Calculated properties

## CdIn2SnO6 (cadmium indium tin oxide) [No. 146], +3% [1-100] uniaxial strain
hybrid DFT (HSE06) results
calculated band-gap energy: 2.47 eV

## Y2WN4 (yttrium tungsten nitride) [No. 70], lattice fixed to that of La2WN4
hybrid DFT (HSE06) results
calculated band-gap energy: 2.30 eV